Relaxed structures from a DFT study of interstitial H in amorphous In-Nb oxide (In:Nb = 5:1)

They can include metastable forms and reference structures, such as a clean host or a free molecule. Learned potentials proposed many of the starting structures, and made any amorphous part.

A periodic cell (HIn50Nb10O100, charge +1), relaxed in r2SCAN:
161
Lattice="12.9982 0 0 0 12.9982 0 0 0 12.9982" pbc="T T T"
O 5.615 12.256 0.081
In 11.318 12.495 0.248
O 10.281 1.311 0.379
O 2.316 8.972 0.426
In 0.85 7.431 0.585
O 4.313 3.866 0.753
In 8.422 4.13 0.767
O 8.146 12.302 0.79
Nb 3.782 12.663 0.798
Nb 6.858 0.535 1.101
In 5.552 5.754 1.128
O 6.537 7.651 1.186
O 2.188 0.388 1.325
In 11.084 8.991 1.302
In 1.103 2.1 1.379
O 1.589 5.598 1.399
In 5.243 9.379 1.398
O 10.555 10.974 1.387
O 11.929 6.962 1.522
In 12.127 4.895 1.639
O 9.039 8.556 1.621
O 4.884 1.069 1.668
O 7.55 2.423 1.732
O 12.437 0.509 1.847
O 3.828 11.047 1.834
O 0.781 10.854 1.911
In 8.584 10.723 2.042
In 10.895 2.01 2.198
O 10.097 4.117 2.187
O 7.363 5.316 2.295
O 12.651 3.108 2.392
In 4.305 2.9 2.596
In 2.304 9.633 2.64
O 6.668 10.185 2.72
O 1.218 7.828 2.803
O 3.997 8.221 2.875
O 4.515 5.237 2.968
In 8.113 7.295 2.966
O 7.032 0.268 3.061
O 2.342 2.703 3.068
In 2.698 6.324 3.062
In 0.169 12.23 3.339
O 11.302 9.084 3.397
In 12.326 7.387 3.656
In 7.706 2.122 3.88
O 9.839 1.881 3.963
O 12.09 5.309 3.983
O 8.821 11.413 4.071
O 5.668 2.854 4.177
In 6.279 5.04 4.176
In 10.068 4.503 4.336
O 9.679 6.622 4.319
O 6.601 7.156 4.353
In 6.566 11.706 4.398
O 1.895 12.864 4.474
O 11.545 11.971 4.577
In 5.096 8.481 4.68
O 2.268 10.194 4.664
In 1.715 1.969 4.87
O 2.263 5.504 4.939
In 10.487 10.202 4.881
O 4.885 10.467 4.894
O 12.622 1.448 5.035
O 8.077 4.035 4.995
O 4.793 12.944 5.01
In 9.788 0.054 5.084
Nb 3.27 11.651 5.309
O 0.334 7.428 5.495
O 8.551 9.07 5.639
O 7.84 0.901 5.735
In 0.249 5.245 5.712
In 5.102 1.741 5.929
O 5.524 5.036 6.111
O 0.734 3.401 6.35
In 9.819 7.444 6.273
O 3.119 2.121 6.379
O 11.037 3.782 6.354
In 3.634 5.764 6.42
H 1.762 9.577 6.415
O 4.187 7.779 6.484
O 11.434 9.092 6.518
O 6.931 11.275 6.507
Nb 11.961 2.059 6.616
O 9.818 11.07 6.751
O 10.382 1.054 6.922
In 7.278 4.483 7.056
O 11.584 6.339 7.147
O 3.031 11.505 7.073
Nb 8.012 10.037 7.2
O 8.673 6.027 7.322
Nb 0.023 7.805 7.329
O 1.408 9.329 7.296
O 6.21 2.55 7.469
In 8.368 1.497 7.663
O 1.248 6.614 8.043
O 0.051 1.554 8.066
In 1.876 2.797 8.063
O 3.292 4.6 8.065
O 9.454 8.513 8.14
O 6.772 8.716 8.06
In 10.399 4.859 8.205
O 8.727 3.474 8.316
Nb 10.827 10.207 8.272
In 4.75 8.446 8.355
O 11.975 11.586 8.625
O 12.269 8.77 8.796
In 4.847 3.51 8.944
In 2.18 10.534 8.874
O 8.846 10.852 8.88
O 6.392 5.189 9.108
In 8.044 7.23 9.063
O 3.413 1.933 9.26
O 1.122 3.982 9.617
O 4.034 9.879 9.609
O 1.803 12.367 9.589
O 8.442 0.985 9.667
In 2.252 5.684 9.688
O 3.918 7.126 9.793
In 12.795 0.019 9.986
O 11.364 4.421 9.996
O 9.182 5.721 9.992
O 4.753 12.737 10.085
O 6.177 2.647 10.273
In 7.826 4.026 10.275
O 10.615 9.938 10.281
In 6.606 0.542 10.508
Nb 2.958 0.665 10.611
O 11.602 1.58 10.66
O 1.447 9.511 10.707
O 7.103 11.458 10.77
O 3.991 4.417 10.875
O 6.986 7.467 10.861
In 12.379 8.918 10.866
Nb 8.939 10.898 10.884
O 1.272 1.377 10.953
In 5.424 6.061 10.968
In 12.916 3.168 11.09
In 5.051 10.997 11.199
O 11.422 7.099 11.266
In 9.685 1.532 11.384
Nb 10.591 5.508 11.474
O 9.856 12.353 11.529
O 1.689 6.583 11.609
In 3.18 8.291 11.574
O 9.168 3.537 11.779
O 12.734 11.882 11.858
O 3.022 11.858 12.111
O 3.851 1.335 12.172
In 5.286 2.925 12.187
O 8.722 9.61 12.174
O 4.915 9.318 12.331
O 6.99 1.51 12.392
O 6.608 4.716 12.372
O 11.755 4.482 12.584
O 1.267 3.352 12.742
In 2.679 4.879 12.691
O 4.202 6.53 12.705
In 8.007 7.748 12.692
In 1.224 10.737 12.748
O 9.226 6.027 12.834
O 12.623 9.101 12.909

A periodic cell (HIn50Nb10O100, charge +1), relaxed in HSE06:
161
Lattice="12.9982 0 0 0 12.9982 0 0 0 12.9982" pbc="T T T"
O 5.604 12.262 0.103
In 11.319 12.493 0.275
O 10.316 1.315 0.37
O 2.306 8.965 0.422
In 0.866 7.423 0.595
O 4.306 3.849 0.736
In 8.403 4.104 0.753
O 8.125 12.328 0.85
Nb 3.765 12.675 0.773
Nb 6.828 0.54 1.121
In 5.586 5.753 1.087
O 6.551 7.661 1.154
O 2.203 0.431 1.312
In 11.096 8.995 1.335
In 1.113 2.137 1.382
O 1.708 5.658 1.383
In 5.275 9.408 1.381
O 10.545 10.966 1.385
O 11.965 6.973 1.549
In 11.989 4.915 1.629
O 9.054 8.559 1.626
O 4.865 1.078 1.653
O 7.542 2.409 1.737
O 3.821 11.065 1.8
O 12.441 0.513 1.872
O 0.783 10.857 1.902
In 8.588 10.733 2.065
In 10.905 2.003 2.2
O 10.057 4.106 2.213
O 12.628 3.146 2.319
O 7.387 5.328 2.266
In 4.297 2.906 2.586
In 2.324 9.658 2.612
O 6.675 10.199 2.716
O 1.257 7.846 2.825
O 4.577 5.24 2.913
In 8.121 7.29 2.944
O 4.036 8.262 2.862
In 2.812 6.397 2.997
O 6.982 0.273 3.087
O 2.342 2.692 3.094
In 0.165 12.215 3.336
O 11.295 9.069 3.429
In 12.389 7.424 3.676
O 9.825 1.831 3.927
In 7.705 2.107 3.884
O 12.078 5.339 3.938
In 6.308 5.037 4.14
O 8.83 11.409 4.088
O 5.658 2.849 4.168
O 6.597 7.162 4.303
In 10.056 4.537 4.361
O 9.633 6.62 4.355
In 6.571 11.715 4.423
O 1.888 12.814 4.487
O 2.313 10.179 4.632
O 11.55 11.96 4.576
In 5.128 8.498 4.675
In 1.734 1.89 4.873
O 2.428 5.57 4.876
In 10.495 10.203 4.915
O 4.912 10.469 4.912
O 12.63 1.483 5.017
O 8.077 4.02 4.978
In 9.805 0.054 5.078
O 4.773 12.934 5.064
Nb 3.277 11.613 5.323
In 0.454 5.196 5.463
O 0.305 7.302 5.557
O 8.529 9.087 5.679
O 7.873 0.907 5.751
In 5.082 1.752 5.921
O 5.57 5.052 6.068
O 0.751 3.43 6.301
O 11.018 3.811 6.34
In 9.759 7.457 6.297
O 3.106 2.128 6.377
In 3.723 5.789 6.428
O 4.249 7.792 6.495
O 11.422 9.094 6.535
H 1.719 9.509 6.468
O 6.952 11.284 6.527
Nb 11.963 2.108 6.58
O 9.82 11.059 6.779
O 10.41 1.081 6.893
In 7.269 4.467 7.051
O 3.007 11.439 7.062
Nb 8.017 10.055 7.231
O 8.616 6.036 7.339
O 11.441 6.432 7.297
O 1.363 9.263 7.338
Nb 12.912 7.721 7.39
O 6.176 2.565 7.455
In 8.406 1.485 7.665
O 0.044 1.626 8.011
In 1.867 2.828 8.044
O 3.297 4.627 8.045
O 6.774 8.755 8.1
In 10.368 4.849 8.212
O 1.136 6.641 8.184
O 9.428 8.542 8.162
O 8.713 3.465 8.297
Nb 10.827 10.212 8.296
In 4.759 8.481 8.37
O 11.937 11.603 8.654
O 12.257 8.812 8.816
In 4.831 3.492 8.95
In 2.131 10.49 8.879
O 8.856 10.872 8.902
O 6.37 5.143 9.114
In 8.051 7.237 9.073
O 3.389 1.925 9.242
O 1.146 3.982 9.622
O 4.004 9.887 9.612
O 1.798 12.338 9.588
O 8.44 1.016 9.675
In 2.264 5.69 9.698
O 3.933 7.137 9.787
O 11.342 4.391 9.992
O 9.16 5.691 9.988
In 12.804 12.981 10.03
O 4.762 12.744 10.091
O 6.161 2.631 10.278
In 7.812 3.993 10.26
O 10.608 9.942 10.299
In 6.616 0.541 10.527
Nb 2.957 0.654 10.586
O 11.635 1.571 10.654
O 1.421 9.502 10.735
O 7.104 11.466 10.782
O 1.287 1.361 10.935
O 3.988 4.418 10.86
In 5.428 6.044 10.943
O 6.999 7.43 10.859
In 12.355 8.884 10.878
Nb 8.937 10.899 10.889
In 12.938 3.165 11.078
O 11.403 7.06 11.234
In 5.044 11.006 11.189
In 9.727 1.526 11.375
Nb 10.575 5.482 11.448
O 1.716 6.582 11.611
In 3.187 8.28 11.581
O 9.835 12.346 11.551
O 9.145 3.507 11.77
O 12.73 11.886 11.896
O 3.839 1.319 12.137
O 8.693 9.601 12.145
O 3.003 11.867 12.112
In 5.271 2.909 12.183
O 4.892 9.346 12.331
O 6.942 1.497 12.415
O 6.602 4.693 12.375
O 11.732 4.488 12.572
O 1.273 3.365 12.73
In 2.699 4.882 12.682
O 4.239 6.525 12.675
In 8.025 7.735 12.679
In 1.218 10.713 12.732
O 9.229 6.007 12.817
O 12.606 9.069 12.915

A periodic cell (HIn50Nb10O100, charge +1), relaxed in r2SCAN:
161
Lattice="12.9982 0 0 0 12.9982 0 0 0 12.9982" pbc="T T T"
O 5.623 12.238 0.093
In 11.315 12.475 0.267
O 10.297 1.306 0.364
O 2.311 8.954 0.41
In 0.83 7.421 0.544
O 4.317 3.862 0.724
In 8.414 4.105 0.738
O 8.161 12.278 0.789
Nb 3.778 12.676 0.801
Nb 6.872 0.518 1.087
In 5.581 5.726 1.072
O 6.542 7.64 1.171
O 1.624 5.61 1.328
In 11.095 8.975 1.347
O 2.213 0.41 1.398
In 1.115 2.115 1.382
In 5.269 9.398 1.391
O 10.57 10.962 1.426
O 11.94 6.924 1.542
In 12.121 4.869 1.624
O 9.039 8.569 1.605
O 4.908 1.071 1.654
O 7.557 2.4 1.719
O 12.455 0.515 1.841
O 3.842 11.053 1.815
O 0.77 10.876 1.863
O 10.093 4.093 2.122
In 8.592 10.724 2.071
In 10.908 1.994 2.19
O 7.371 5.3 2.273
O 12.657 3.108 2.405
In 4.311 2.893 2.568
In 2.295 9.646 2.575
O 1.234 7.819 2.778
O 4.024 8.257 2.839
O 6.679 10.151 2.758
O 4.543 5.222 2.923
In 2.816 6.398 2.87
In 8.064 7.322 2.931
O 7.038 0.236 3.053
O 2.347 2.781 3.064
In 0.225 12.244 3.332
O 11.328 9.005 3.437
In 12.373 7.303 3.668
O 9.838 1.893 3.947
In 7.699 2.093 3.869
O 5.674 2.841 4.148
In 6.286 5.028 4.149
O 12.004 5.249 4.075
O 8.847 11.404 4.087
In 9.98 4.527 4.221
O 9.587 6.62 4.28
O 6.568 7.143 4.335
In 6.549 11.709 4.416
O 2.231 10.286 4.541
O 11.572 11.981 4.544
O 1.895 12.935 4.49
In 5.099 8.498 4.672
In 1.691 2.037 4.857
O 2.41 5.931 4.901
In 10.549 10.2 4.878
O 4.868 10.47 4.934
O 8.07 4.017 4.99
O 4.775 12.944 5.011
In 9.811 0.056 5.06
O 12.611 1.471 5.055
H 1.726 6.63 5.152
Nb 3.229 11.649 5.312
O 0.368 7.27 5.496
O 8.574 9.074 5.627
O 7.863 0.9 5.721
In 5.082 1.75 5.909
O 5.497 4.96 6.068
In 12.785 5.207 6.062
In 9.764 7.414 6.245
O 0.762 3.453 6.32
O 3.122 2.195 6.354
O 11.081 3.752 6.517
In 3.708 5.807 6.504
O 4.279 7.791 6.509
O 11.589 9.135 6.52
O 6.968 11.3 6.5
Nb 11.973 2.012 6.665
O 9.878 11.028 6.746
O 10.388 1.016 6.928
In 7.241 4.467 7.06
O 2.979 11.52 7.079
O 11.402 6.38 7.154
Nb 8.048 10.055 7.192
O 8.554 6.06 7.326
Nb 0.2 8.026 7.309
O 6.196 2.526 7.465
O 1.613 9.127 7.562
In 8.367 1.499 7.652
O 1.073 6.42 7.885
In 1.878 2.826 8.042
O 0.107 1.519 8.072
O 3.284 4.621 8.086
O 9.457 8.523 8.106
O 6.778 8.785 8.082
O 8.691 3.48 8.327
In 10.315 4.904 8.259
Nb 10.863 10.161 8.284
In 4.744 8.519 8.366
O 12.027 11.531 8.647
O 12.209 8.657 8.831
In 2.208 10.57 8.903
O 8.883 10.866 8.866
In 4.828 3.487 8.954
O 6.343 5.166 9.099
In 8.024 7.267 9.054
O 3.387 1.932 9.258
O 8.458 0.96 9.645
O 1.129 3.97 9.635
In 2.132 5.753 9.606
O 1.802 12.383 9.618
O 3.869 7.134 9.744
O 4.039 9.89 9.683
In 12.788 0.005 10.001
O 11.352 4.438 10.007
O 9.153 5.747 10.003
O 4.743 12.748 10.107
O 6.182 2.627 10.261
In 7.795 4.046 10.29
O 10.615 9.922 10.292
In 6.615 0.537 10.473
Nb 2.946 0.676 10.625
O 11.587 1.589 10.601
O 1.432 9.539 10.749
O 7.106 11.461 10.743
O 6.949 7.459 10.843
O 4.011 4.378 10.882
In 5.379 6.057 10.918
In 12.375 8.902 10.877
Nb 8.944 10.9 10.868
O 1.258 1.369 10.996
In 12.902 3.158 11.087
In 5.072 11.015 11.233
O 11.429 7.086 11.321
In 9.685 1.52 11.37
Nb 10.585 5.499 11.486
O 9.862 12.346 11.533
O 1.677 6.593 11.557
In 3.185 8.307 11.553
O 9.166 3.526 11.76
O 12.714 11.88 11.858
O 8.691 9.607 12.143
O 3.008 11.876 12.127
O 3.84 1.333 12.196
In 5.292 2.903 12.175
O 6.619 4.7 12.338
O 4.923 9.32 12.34
O 7.003 1.485 12.375
O 11.74 4.456 12.586
In 2.684 4.861 12.614
O 1.246 3.362 12.744
O 4.199 6.528 12.679
In 8.001 7.745 12.664
In 1.216 10.731 12.72
O 9.205 6.02 12.828
O 12.603 9.089 12.926

A periodic cell (HIn50Nb10O100, charge +1), relaxed in HSE06:
161
Lattice="12.9982 0 0 0 12.9982 0 0 0 12.9982" pbc="T T T"
O 5.632 12.225 0.105
O 10.4 1.343 0.321
In 11.34 12.494 0.287
O 2.302 8.968 0.382
In 8.348 4.052 0.648
In 0.853 7.434 0.56
O 4.295 3.812 0.712
Nb 3.764 12.673 0.743
O 8.162 12.333 0.84
Nb 6.828 0.519 1.11
In 5.628 5.688 1.079
O 6.543 7.587 1.123
O 2.22 0.419 1.334
In 5.287 9.383 1.32
In 1.111 2.126 1.39
O 1.674 5.652 1.353
In 11.113 8.996 1.374
O 10.598 10.994 1.451
O 4.876 1.064 1.626
In 12.057 4.897 1.598
O 11.995 6.945 1.56
O 9.085 8.577 1.575
O 7.501 2.393 1.702
O 3.873 11.054 1.753
O 12.479 0.545 1.88
O 0.797 10.881 1.885
O 10.043 4.065 1.969
In 8.619 10.786 2.079
In 10.925 2.028 2.179
O 12.653 3.169 2.393
O 7.464 5.305 2.36
In 2.341 9.691 2.546
In 4.301 2.876 2.557
O 6.836 9.849 2.661
In 2.886 6.456 2.844
O 1.282 7.867 2.8
O 4.04 8.298 2.756
O 4.555 5.196 2.862
In 7.737 7.839 3.026
O 6.97 0.224 3.075
O 2.35 2.687 3.08
In 0.195 12.232 3.33
O 11.384 9.037 3.457
In 9.489 5.028 3.711
In 12.459 7.363 3.683
O 9.756 1.708 3.795
In 7.689 2.114 3.837
O 11.648 5.395 3.965
O 5.66 2.862 4.131
In 6.24 5.12 4.139
O 8.835 11.394 4.132
O 9.266 6.963 4.282
O 6.269 7.236 4.337
O 1.916 12.805 4.505
O 2.674 10.107 4.558
O 11.589 11.904 4.562
In 4.832 8.664 4.711
In 6.711 11.983 4.746
In 1.657 1.96 4.851
O 8.046 4.066 4.917
O 2.584 6.02 4.875
In 10.528 10.157 4.927
O 5.121 10.632 4.945
In 9.886 0.049 5.004
O 12.607 1.409 5.059
O 4.797 0.045 5.168
H 1.764 6.522 5.157
Nb 3.357 11.674 5.325
O 0.37 7.018 5.534
O 7.871 0.852 5.681
O 8.473 9.139 5.734
In 12.489 5.04 5.846
In 5.018 1.919 5.918
O 5.502 4.943 6.068
O 0.716 3.46 6.234
O 3.053 2.212 6.338
In 9.725 7.45 6.302
In 3.779 5.883 6.535
O 11.486 8.994 6.492
O 4.236 7.882 6.601
Nb 11.999 1.913 6.705
O 11.141 3.598 6.752
O 9.906 10.962 6.81
O 7.018 11.428 6.802
O 10.393 0.935 6.905
In 7.265 4.468 7.021
O 11.356 6.291 7.115
O 3.073 11.455 7.055
O 8.527 6.07 7.348
Nb 0.159 7.941 7.306
Nb 8.049 10.066 7.309
O 1.353 9.28 7.398
O 6.201 2.561 7.455
In 8.384 1.45 7.622
O 0.184 1.464 8.042
In 1.861 2.895 7.992
O 3.302 4.654 8.067
O 1.135 6.64 8.153
O 9.429 8.52 8.182
O 6.801 8.799 8.21
O 8.684 3.446 8.257
In 10.326 4.863 8.285
Nb 10.878 10.12 8.331
In 4.796 8.533 8.449
O 12.066 11.466 8.666
O 12.141 8.587 8.818
In 2.155 10.516 8.838
O 8.957 10.875 8.929
In 4.827 3.503 8.968
O 6.351 5.137 9.127
In 8.04 7.228 9.11
O 3.379 1.943 9.21
O 8.457 1.004 9.636
O 1.143 3.978 9.612
O 1.841 12.341 9.587
In 2.216 5.72 9.681
O 3.978 9.901 9.677
O 3.939 7.136 9.8
O 11.356 4.372 10.024
O 9.17 5.67 9.984
In 12.84 12.948 10.011
O 4.778 12.75 10.084
In 7.811 3.956 10.205
O 6.16 2.61 10.267
O 10.656 9.918 10.336
In 6.644 0.526 10.494
Nb 2.97 0.665 10.549
O 11.651 1.556 10.543
O 1.399 9.503 10.714
O 7.134 11.458 10.761
O 3.999 4.402 10.873
O 7.02 7.383 10.913
In 12.379 8.809 10.862
Nb 8.97 10.889 10.898
O 1.304 1.35 10.953
In 5.421 6.041 10.965
In 12.952 3.13 11.068
In 5.07 11.022 11.203
In 9.77 1.498 11.328
O 11.423 7.017 11.309
Nb 10.592 5.437 11.472
In 3.185 8.299 11.546
O 1.712 6.59 11.597
O 9.866 12.339 11.568
O 9.138 3.461 11.704
O 12.752 11.923 11.902
O 3.846 1.285 12.133
O 8.686 9.581 12.117
O 3.011 11.851 12.101
In 5.265 2.868 12.171
O 4.913 9.324 12.292
O 6.939 1.464 12.397
O 6.6 4.646 12.399
O 11.755 4.429 12.573
O 1.27 3.352 12.739
In 2.703 4.867 12.662
O 4.232 6.499 12.707
In 8.093 7.71 12.726
In 1.212 10.706 12.687
O 9.219 5.947 12.79
O 12.593 9.074 12.916

A periodic cell (HIn50Nb10O100, charge +1), relaxed in r2SCAN:
161
Lattice="12.9982 0 0 0 12.9982 0 0 0 12.9982" pbc="T T T"
O 5.663 12.28 0.087
O 10.197 1.381 0.321
O 2.365 8.987 0.388
In 0.89 7.468 0.572
O 4.298 3.879 0.761
In 8.431 4.156 0.767
O 8.213 12.361 0.813
Nb 3.802 12.685 0.775
Nb 6.881 0.565 1.097
In 5.544 5.761 1.116
O 6.596 7.639 1.232
In 11.069 8.947 1.205
O 2.2 0.364 1.282
O 1.571 5.609 1.402
O 10.727 11.074 1.355
In 1.062 2.012 1.464
O 11.948 6.98 1.534
In 5.306 9.399 1.452
O 4.89 1.095 1.648
O 12.35 0.465 1.739
O 7.587 2.424 1.725
In 12.223 4.895 1.674
O 9.09 8.621 1.679
O 0.853 10.838 1.771
O 3.875 11.069 1.806
In 8.65 10.75 1.988
In 10.85 2.024 2.145
O 10.116 4.142 2.196
O 7.356 5.296 2.287
O 12.629 3.066 2.432
In 4.277 2.907 2.597
In 2.362 9.699 2.623
O 6.75 10.227 2.694
O 1.245 7.899 2.784
In 12.319 11.633 2.801
In 8.14 7.269 2.933
O 4.027 8.244 2.895
O 4.493 5.255 2.976
O 6.997 0.288 3.07
In 2.666 6.351 3.09
O 2.359 2.507 3.153
O 11.498 9.331 3.313
In 12.308 7.453 3.635
O 9.861 1.796 3.929
In 7.754 2.127 3.874
O 12.157 5.347 3.986
O 8.878 11.428 4.021
O 5.691 2.828 4.147
In 6.28 5.006 4.157
In 10.134 4.574 4.33
O 9.79 6.732 4.258
O 6.683 7.098 4.369
In 6.664 11.698 4.376
O 2.407 10.41 4.603
O 11.545 11.925 4.643
In 5.138 8.354 4.696
In 10.413 10.148 4.918
O 5.061 10.368 4.869
In 1.75 2.031 5.035
O 8.125 4.059 4.96
O 2.211 5.525 4.952
In 9.812 0.047 5.139
O 12.703 1.421 5.139
O 4.814 12.86 5.221
O 0.303 7.547 5.447
O 8.567 9.069 5.641
Nb 3.562 11.379 5.635
H 1.218 12.493 5.568
O 2.096 12.901 5.608
O 7.875 0.918 5.729
In 0.201 5.378 5.849
In 5.118 1.771 5.924
O 5.512 4.991 6.089
O 10.993 3.754 6.317
In 9.864 7.434 6.298
O 3.234 2.459 6.394
O 0.7 3.476 6.442
In 3.611 5.711 6.421
O 4.197 7.717 6.455
O 11.433 9.123 6.521
O 6.989 11.318 6.478
Nb 11.968 2.098 6.651
O 9.808 11.076 6.78
O 10.406 1.055 6.96
In 7.293 4.492 7.021
O 11.557 6.304 7.063
Nb 7.992 10.038 7.22
O 8.63 6.059 7.29
Nb 0.18 8.097 7.26
O 3.719 10.661 7.34
O 6.255 2.56 7.465
O 1.332 9.476 7.487
In 8.379 1.546 7.652
O 1.225 6.615 7.871
O 6.684 8.788 8.042
In 1.865 2.905 8.145
O 3.285 4.666 8.143
O 9.382 8.528 8.125
O 0.04 1.616 8.155
In 10.415 4.918 8.207
In 4.605 8.691 8.247
O 8.75 3.518 8.316
Nb 10.799 10.183 8.306
O 11.959 11.556 8.646
O 12.099 8.646 8.793
In 4.859 3.54 8.928
O 8.815 10.843 8.905
In 7.953 7.227 9.011
In 2.213 10.501 9.042
O 6.399 5.232 9.082
O 3.442 1.954 9.221
O 1.874 12.421 9.451
O 8.442 1.009 9.645
In 2.164 5.84 9.625
O 1.139 4.062 9.732
O 3.89 7.162 9.718
In 12.845 0.063 9.884
O 3.997 9.778 9.921
O 11.332 4.373 10.018
O 9.192 5.784 9.975
O 4.777 12.722 10.059
O 6.204 2.684 10.251
In 7.823 4.098 10.257
O 10.575 9.92 10.321
In 6.603 0.575 10.489
Nb 3.006 0.684 10.576
O 1.388 9.496 10.745
O 11.645 1.516 10.821
O 6.956 7.485 10.836
In 12.353 8.873 10.828
O 7.111 11.487 10.786
O 1.317 1.393 10.899
O 4.036 4.391 10.908
In 5.378 6.085 10.909
Nb 8.922 10.894 10.902
In 12.927 3.165 11.157
In 9.648 1.61 11.32
O 11.446 7.062 11.299
In 5.098 11.016 11.282
Nb 10.584 5.489 11.487
O 9.813 12.39 11.471
O 1.704 6.6 11.616
In 3.289 8.318 11.579
O 12.774 11.885 11.736
O 9.159 3.604 11.766
O 3.896 1.341 12.137
O 3.051 11.869 12.073
In 5.298 2.97 12.174
O 8.718 9.652 12.27
O 6.995 1.534 12.379
O 6.616 4.752 12.376
O 5.048 9.319 12.415
O 11.748 4.484 12.624
In 7.963 7.761 12.648
In 2.657 4.862 12.656
O 4.211 6.543 12.687
In 1.243 10.723 12.653
O 1.259 3.307 12.829
O 9.222 6.075 12.843
O 12.617 9.095 12.873
In 11.333 12.65 12.993

A periodic cell (HIn50Nb10O100, charge +1), relaxed in HSE06:
161
Lattice="12.9982 0 0 0 12.9982 0 0 0 12.9982" pbc="T T T"
In 11.319 12.624 0.013
O 5.649 12.28 0.112
O 10.231 1.377 0.29
O 2.351 8.989 0.372
In 0.907 7.467 0.577
O 4.293 3.872 0.761
In 8.403 4.146 0.751
Nb 3.787 12.689 0.764
O 8.193 12.375 0.864
Nb 6.856 0.565 1.114
In 5.551 5.764 1.106
O 6.606 7.646 1.206
O 2.213 0.398 1.288
In 11.082 8.946 1.251
O 1.629 5.645 1.393
In 5.318 9.413 1.45
O 10.728 11.067 1.381
In 1.071 2.043 1.452
O 4.878 1.092 1.644
O 11.98 6.983 1.556
O 12.345 0.467 1.741
O 7.582 2.409 1.726
In 12.129 4.908 1.663
O 9.098 8.634 1.687
O 0.841 10.827 1.773
O 3.86 11.084 1.786
In 8.652 10.756 2.014
In 10.846 2.021 2.122
O 10.09 4.137 2.197
O 7.358 5.306 2.274
O 12.609 3.088 2.367
In 4.275 2.9 2.589
In 2.373 9.72 2.619
O 6.75 10.238 2.692
O 1.281 7.913 2.793
In 12.329 11.654 2.801
In 8.127 7.279 2.921
O 4.039 8.275 2.892
O 4.51 5.265 2.957
O 6.961 0.287 3.091
In 2.694 6.358 3.083
O 2.357 2.523 3.155
O 11.492 9.3 3.348
In 12.382 7.468 3.643
O 9.84 1.756 3.876
In 7.744 2.115 3.873
O 12.128 5.375 3.988
O 8.886 11.419 4.041
O 5.677 2.829 4.144
In 6.287 5.015 4.139
In 10.106 4.6 4.327
O 9.716 6.71 4.281
O 6.65 7.115 4.324
In 6.675 11.693 4.389
O 2.445 10.436 4.591
O 11.543 11.92 4.633
In 5.126 8.369 4.7
O 8.115 4.045 4.945
In 10.43 10.151 4.948
O 5.077 10.377 4.889
In 1.755 2.023 5.027
O 2.23 5.57 4.957
In 9.822 0.058 5.118
O 12.718 1.437 5.136
O 4.824 12.861 5.279
O 0.303 7.533 5.482
Nb 3.579 11.384 5.644
H 1.243 12.486 5.558
O 2.114 12.898 5.593
O 7.911 0.926 5.738
O 8.587 9.067 5.663
In 0.194 5.382 5.831
In 5.101 1.789 5.924
O 5.529 5.009 6.064
O 10.995 3.743 6.309
In 9.858 7.426 6.305
O 3.218 2.458 6.387
O 0.699 3.497 6.431
In 3.638 5.716 6.415
O 4.226 7.717 6.47
O 11.432 9.117 6.546
O 7.024 11.295 6.481
Nb 11.984 2.107 6.639
O 9.819 11.048 6.814
O 10.434 1.061 6.934
In 7.285 4.486 7.011
O 11.542 6.294 7.058
Nb 8.011 10.025 7.229
O 8.619 6.052 7.295
Nb 0.164 8.095 7.287
O 3.696 10.655 7.331
O 6.238 2.573 7.454
O 1.3 9.472 7.509
In 8.409 1.542 7.647
O 1.191 6.65 7.937
O 0.053 1.627 8.122
In 1.866 2.921 8.132
O 3.299 4.676 8.134
O 9.38 8.52 8.135
O 6.695 8.793 8.053
In 10.411 4.909 8.196
O 8.746 3.513 8.289
In 4.623 8.693 8.26
Nb 10.799 10.173 8.331
O 11.943 11.542 8.671
O 12.083 8.643 8.809
In 4.854 3.528 8.939
O 8.817 10.823 8.921
In 7.963 7.218 9.012
O 6.394 5.2 9.085
In 2.202 10.488 9.052
O 3.429 1.95 9.217
O 1.878 12.405 9.47
O 8.438 1.037 9.648
In 2.177 5.844 9.628
O 1.152 4.067 9.72
O 3.905 7.164 9.727
In 12.858 0.048 9.894
O 3.989 9.779 9.919
O 11.322 4.371 10.004
O 9.182 5.757 9.965
O 4.784 12.732 10.081
In 7.826 4.065 10.227
O 6.199 2.675 10.26
O 10.573 9.918 10.335
In 6.612 0.579 10.51
Nb 3.006 0.688 10.572
O 11.668 1.536 10.76
O 6.965 7.45 10.828
In 12.336 8.847 10.841
O 1.359 9.499 10.75
O 7.115 11.496 10.796
O 1.329 1.387 10.889
O 4.045 4.387 10.911
In 5.385 6.068 10.902
Nb 8.916 10.888 10.899
In 12.945 3.171 11.139
In 9.695 1.606 11.294
O 11.432 7.029 11.277
In 5.095 11.026 11.283
Nb 10.572 5.471 11.463
O 9.802 12.373 11.481
O 1.729 6.599 11.613
In 3.3 8.31 11.586
O 9.139 3.578 11.749
O 12.775 11.905 11.764
O 3.882 1.337 12.123
O 3.035 11.881 12.085
In 5.287 2.967 12.177
O 8.687 9.636 12.231
O 6.941 1.52 12.406
O 6.608 4.735 12.402
O 5.025 9.344 12.423
O 11.73 4.487 12.607
In 7.968 7.744 12.63
In 1.23 10.711 12.646
In 2.669 4.871 12.66
O 4.237 6.541 12.671
O 1.265 3.321 12.809
O 9.22 6.06 12.818
O 12.596 9.068 12.882
